DFT results

We ran hybrid DFT (HSE06) on a Ge atom occupying an Al lattice site (6-fold site) in Sc3Cu2Al7 (C2/m) (1/21 substitution) and found that its ΔE_sub is 0.23 eV.
When the (100) surface of ScGeSe (P4/nmm) (film thickness 11.0 Å) is calculated with N12 (remark: doubtful: it includes the strain energy of another functional's geometry), the surface energy γ is 1.05 J/m2.
When a film with its surfaces parallel to the (100) planes of MnCoSn4 (film thickness ~10 Å) is calculated with hybrid DFT (HSE06), the net magnetic moment μ is 0.91 Bohr magnetons per atom.
When the (110) surface of CsKPdH2 (I4mm) (9.0 Å film) is calculated with DFT-PBEsol, the surface energy γ is 0.17 J/m2.
We ran hybrid DFT (HSE06) on a neutral vacancy on the Zr sublattice in a sheet of ZrS2Br2 (30-atom supercell, referenced to the pure elements) and found that its defect formation energy is 8.83 eV.
When neutral Ge on the Ti site (14-fold site) in Ti5Ge3 (Fmmm) (32-atom supercell) is calculated with r2SCAN+D3(BJ)-ATM, the electronic density of states near the Fermi level (within about 0.4 eV) is 0.844 states/eV per atom.
We ran PBEsol+DMFT on a Fe atom occupying a Ru lattice site (site 1 of 2) in Ru2PtCoAl4 (P4/mmm) (1/8 substitution) and found that its largest local d moment surviving at long times in the paramagnet is 1.035 Bohr magnetons and its max. instantaneous d moment is 1.841 Bohr magnetons.
We ran r2SCAN+SOC on Ag substituting for Pd (6-fold site) in BaPd5 (P6/mmm) (1 in 30) and found that its electronic density of states near the Fermi level (within about 0.4 eV) is 0.812 states/eV per atom.